First-principles data

formula  symmetry  system  theory  surface energy [J/m2]
AlSiP3  Pnma  (100) surface, ending in 3 P over Al2Si2  r²SCAN  1.0
DyPd2Si2  I4/mmm  (001) surface plane, terminated by half a plane of Dy, with Si beneath  r²SCAN  1.9